According to transition-state theory on HSE06-D3(BJ)//r2SCAN+rVV10, the reaction O-H* + Hf(OtBu)4 → O-Hf(OtBu)3* + tBuOH (Hf(OtBu)4 = tetrakis(tert-butoxo)hafnium) at a full inhibitor layer of trimethoxy(propyl)silane (bound by Si(nPr)(OMe)3 + H* → SiC5H13O2* + CH4O; 2.8 per nm²), less one molecule per cell, on amorphous SiO₂ with 4.1 OH per 100 Å² of surface (1.45 nm² cell, gas at 10 Pa) (remark: not checked against measurements; crowded by its periodic images; one patch of a glass that a learned potential made; the slab has a lower form; with estimated vibrations) has a log10 of net reaction events per site per second at 150 °C, disregarding competing reactions of -19.4, a log10 of net reaction events per site per second at 250 °C, disregarding competing reactions of -17.4 and a log10 of net reaction events per site per second at 350 °C, disregarding competing reactions of -16.1.

At the rev-vdW-DF2//r2SCAN+rVV10 level, the reaction [C6H5N]H* + Hf(NMe2)4 → [C6H5N]Hf(NMe2)3* + HNMe2 (Hf(NMe2)4 = tetrakis(dimethylamido)hafnium) at a full inhibitor layer of aniline (bound by aniline + OH* → C6H6N* + H2O; 3.9 per nm²) on amorphous Ta2O5 with 4.7 OH per nm² (1.27 nm² cell) (remark: not checked against measurements; one patch of a glass that a learned potential made; the slab has a lower form) shows a reaction energy from the separated reactants to the separated products of 0.57 eV.

At the DFT-LDA level, wurtzite Al₀.₆₇Sc₀.₃₃N doped with 8.33% B on the cation sites ((0001) film at 0% biaxial strain, one quasi-random Al28Sc16B4N48 cell) (remark: the same calculation in r2SCAN+rVV10 missed its lab check) shows a high-frequency relative permittivity ε_∞ perpendicular to c of 5.56 and an ε_zz^∞ (z ∥ c) of 5.86.

According to PBE0-D3(BJ)//ωB97X-D3(BJ), the gas-phase electron-impact dissociative ionization e + RuCl₂(CO)₄ → RuCl₂(CO)₃⁺ + CO + 2e (remark: not checked against measurements) has a thermochemical onset at 0 K of 10.51 eV.

According to ωB97M-V//ωB97X-D3(BJ), the gas-phase metathesis Ni(C3H5)(C5H5) + AlH(CH₃)₂ → NiH(C5H5) + Al(CH₂CHCH₂)(CH₃)₂ (remark: not checked against measurements) has a ΔH of reaction at 298 K of 75.6 kJ mol⁻¹, a ΔG_rxn (100 °C, 1 bar) of 62.6 kJ mol⁻¹, a ΔG_rxn (200 °C, 1 bar) of 58.7 kJ mol⁻¹, a ΔG_rxn (300 °C, 1 bar) of 54.7 kJ mol⁻¹ and a ΔG_rxn (400 °C, 1 bar) of 50.6 kJ mol⁻¹.

According to PBEsol on r2SCAN geometries, vacancy-mediated Pt diffusion in cubic HfN in Fm3̄m, cubic (on Hf's site, paired with a vacancy of Hf) (remark: not checked against measurements; activation energies built on it missed their lab check) has an E_m (3D) of 3.56 eV and a highest transition-state energy among the impurity hops, referenced to the ground-state impurity–vacancy complex of 3.56 eV.

At the rev-vdW-DF2 level, the reaction Si2H6* → 2 SiH3* on Si-terminated tetragonal MoSi2(112) precovered with 7.3 O per nm² (1.24 nm² cell) (remark: not checked against measurements; the surface itself rearranges; the layer rearranges into a lower form than its reference; the layer has a lower arrangement that the search missed; may include a further rebuilding of the surface) shows a surface reaction energy ΔE, each adsorbate in its own cell of -1.60 eV.

At the r2SCAN ΔSCF level, a N atom occupying a S lattice site in tungstenite (WS₂) in P6₃/mmc, hexagonal (2H polytype, at the measured lattice, charge -1, atom: S with 3 W at 2.41 to 2.42 Å and 1 N at 2.76 Å, 2.8 Å from the defect) (remark: such values missed their lab check, which had only other elements) shows a S 2p binding energy shift with respect to the pristine bulk of -0.64 eV, an initial-state term of ΔE_B(S 2p) (defective minus perfect crystal) of -0.60 eV and a final-state contribution to the S 2p core-level shift relative to the perfect crystal of -0.04 eV.

At the r²SCAN level, CsCl-type IrAl(110) under a thin melt-quenched SiO2 layer deposited with about 4 extra O atoms per nm² (layer of 41 atoms per nm², mean of 2 samples, 101 Å² surface cell) (remark: a learned potential made the layer) shows an average Al-O bonding distance, added atoms to substrate atoms of 1.89 Å and an average Ir-O bonding distance, added atoms to substrate atoms of 2.21 Å.

At the DD-PBE0 on HSE06 geometries level, P on O's site in monoclinic HfO2 in P21/c (charge 0, spin 1/2, on the O site with 3 Hf at a mean 2.08 Å, about C1 symmetry, nucleus: P with 4 Hf at 2.42 to 2.78 Å and 3 O at 2.59 to 2.76 Å, part of the defect and with the most spin) (remark: this charge is never the stable one; the isotropic part lacks core polarization) shows an isotropic ³¹P hyperfine coupling constant of 118 MHz and an anisotropic part of the ³¹P hyperfine tensor, (A∥ − a_iso)/2 of 240 MHz.

At the HSE06 (relaxed in HSE06) level, two H trapped at one O vacancy in amorphous In–Zn–O with an In:Zn cation ratio of 2:1 (remark: a learned potential made the glass; not checked against measurements; the RPA puts such levels lower in energy) shows a spread (1σ) of the +2/0 defect transition level over sites of 0.11 eV and a σ[ε(+2/0)] over sites, any downhill hops included for each charge state of 0.17 eV.

At the PBE0-D3(BJ) level, the gas-phase reaction SiH2(NHtBu)2 + HF → SiH2F(NHtBu) + tBuNH2 (remark: not checked against measurements; the barrier from the reactants' complex may be much higher) shows a one-step barrier height in enthalpy at 298 K with respect to the free reactants of -1.8 kJ mol⁻¹ and an activation entropy at 298 K and 1 bar for a single step, relative to separated reactants of -149 J/(mol K).

According to DD-PBE0 on HSE06 geometries, a C atom occupying a N lattice site in wurtzite AlN in P6₃mc, hexagonal (charge 0, spin 1/2, about Cs symmetry, nucleus: Al with 4 N at 1.89 to 1.91 Å, 2.98 Å from the atom with the most spin) (remark: the isotropic part lacks core polarization) has a ²⁷Al isotropic hyperfine coupling constant of 4.04 MHz and a ²⁷Al anisotropic hyperfine constant b (A∥ = a + 2b) of 0.35 MHz.

At the r2SCAN ΔSCF on r2SCAN+rVV10 geometries level, a surface Ga atom (bonded to 4 O, and to O of the adsorbate; 2.7 Å below the adsorbate-free surface's top heavy atom) beside the adsorbed product of the step O-MoO2Cl* + H2O → O-MoO2(OH)* + HCl (earlier: MoO2Cl2 binds at O-H and loses Cl as HCl) on a-InGaZnO₄ functionalized with OH at 6.9 groups/nm² (coverage 0.86 per nm²) (remark: its lab check passed, but had no case like this; one small patch, and a learned potential made the glass; the surface is metastable, as it has a lower form; its calibration, in a metal, may not carry over; the product may have lower forms) shows a BE(Ga 2p3/2) relative to E_vac of the surface prior to adsorption (single-line experimental calibration) of 1122.12 eV.

At the ωB97M-V/SMD//B3LYP-D4 level, the second transition state in the aqueous oxidation of the Si-H bond of Si(GeH3)(SiH3)2-H (a cluster model of SiGe) by HO2⁻ (3 further explicit waters, etchant at 1 mol/L, multistep oxidation; at this point: H-O forms, Si-H breaks and O-O breaks) (remark: probably too high, as this functional overestimates saddles with a long O-O bond) shows a Si-H Wiberg bond order (bond to the leaving group) of 0.59, an IAO net charge q(Si) of the central atom of 0.44 e and an IAO partial charge of the leaving hydrogen atom of -0.07 e.

According to PBEsol (partly with r2SCAN force constants) + T-matrix and Boltzmann transport, an O atom occupying a C lattice site in 3C-SiC in F4̄3m, cubic (charge +1, 1 unpaired electron, no free-carrier scattering, 1e20 defects/cm³) (remark: the same calculation in r2SCAN missed its lab check on dopants that give free carriers; the defect's scattering is probably a little low; leaves out scattering by the defect's spin or reorientation) has a relative decrease in lattice thermal conductivity κ_L at 300 K of 46 % and an additional thermal resistivity at 300 K of 1.8 m K/kW.

At the HSE level, a Cu substitutional in cubic C in Fd3̄m, cubic (charge +1, spin 1, about C3v symmetry, nucleus: C with 3 C at 1.50 Å and 1 Cu at 1.82 Å, 1.82 Å from the atom with the most spin) shows a smallest-magnitude principal value of the ¹³C hyperfine tensor of -0.78 MHz, an intermediate-magnitude principal value of the ¹³C hyperfine tensor of -0.78 MHz, a largest-magnitude principal component of the carbon-13 HFC tensor of -10.0 MHz and a core polarisation term of the ¹³C isotropic HFCC of 3.61 MHz.

According to optB88-vdW//r2SCAN+rVV10, the reaction HfCl4 → HfCl3* + Cl* at a full inhibitor layer of butanethiol (bound by BuSH → C4H9S* + ½ H2; 5.4 per nm²), less one molecule per cell, on clean (111) facet of Pt (1.67 nm² cell) (remark: not checked against measurements; the inhibitors move aside, over an unknown barrier) has a ΔE_r for forming the adsorbed products from the non-interacting reactants of -0.87 eV.

At the B3LYP-D4/C-PCM level, the second intermediate in the aqueous cleavage of the Si-O bond of Si(OSiH3)2(OH)-OSiH3 (a cluster model of SiO2) by NH2OH (by its O) (3 further explicit waters, etchant at 1 mol/L, associative path; at this point: adduct) shows a Si–O distance to the leaving group of 1.885 Å.

At the r2SCAN + T-matrix and Boltzmann transport level, a C atom occupying a Be lattice site in wurtzite BeO in P6₃mc, hexagonal (charge -4, C relaxed off the site, like an interstitial beside a vacancy, no free-carrier scattering, 1e20 defects/cm³) (remark: this method missed its lab check on dopants that give free carriers) shows an average defect scattering rate of 3 THz phonons from mass contrast alone of 0.0054 ns⁻¹, an average defect scattering rate of 4 THz phonons from mass contrast alone of 0.018 ns⁻¹, an average defect scattering rate of 6 THz phonons from mass contrast alone of 0.10 ns⁻¹, an average defect scattering rate of 8 THz phonons from mass contrast alone of 0.40 ns⁻¹, an average defect scattering rate of 12 THz phonons from mass contrast alone of 3.3 ns⁻¹ and an average defect scattering rate of 16 THz phonons from mass contrast alone of 3.6 ns⁻¹.

According to r2SCAN+rVV10, a gain peak (mostly the symmetric Sn-H stretch of SnH3 bonded to Ge) in the infrared difference spectrum (after less before, reacting groups only, field normal to the surface, 20 cm-1 line width) of the step SnH4(g) → SnH3* + H* (at the two atoms of one dimer (bare Ge and bare Ge)) on (2×1) Si(001) with H termination everywhere else (2.4 nm² cell) (remark: the product may have lower forms) has a harmonic normal-mode frequency of 1900 cm-1.

At the r²SCAN level, slip by [001] on (100) in monoclinic Ga₂O₃ in C2/m, monoclinic (between atomic planes 1.82 Å apart, axes b < c < a) shows a Burgers vector magnitude of the slip of 5.809 Å.

According to PBEsol + non-self-consistent spin-orbit coupling on rescaled r2SCAN geometries, a free-standing 0.94 nm thick (110) film of cubic Ta in Im3̄m, cubic (4 atomic layers, 300 K, current along [1-1-1]) (remark: not checked against measurements) has a ballistic electrical conductance per unit width with a rigid -0.2 eV shift of the Fermi level of 18.0 G₀/nm, a ballistic electrical conductance per unit width with a rigid -0.1 eV shift of the Fermi level of 17.3 G₀/nm, a ballistic electrical conductance per unit width with a rigid +0.1 eV shift of the Fermi level of 15.1 G₀/nm and a ballistic electrical conductance per unit width with a rigid +0.2 eV shift of the Fermi level of 13.9 G₀/nm.

At the PBEsol ΔSCF on HSE06 geometries level, an O atom (bonded to 2 Si at 1.59 to 1.67 Å with an angle of 139°; 3.5 Å from the defect's centre; 0.8 Å into the amorphous SiO2 from the Si/SiO2 interface at the channel's lower face) at a Si dangling bond (backed by three Si) (charge -1; 0.4 Å into the Si from the Si/SiO2 interface at the channel's lower face) in a stack of HfO₂ on SiO₂/Si(001) (remark: atoms' shifts narrowly missed their lab check; one small model of the interface) shows an O 1s core-level shift (CLS) referenced to the mean binding energy within the a-SiO₂ on the channel's upper side in the absence of the defect of -1.12 eV, an initial-state part of the O 1s shift (relative to the mean line inside the amorphous SiO2 on the channel's upper face without the defect) of -0.49 eV and a final-state (screening) part of the O 1s shift (relative to the mean line inside the amorphous SiO2 on the channel's upper face without the defect) of -0.63 eV.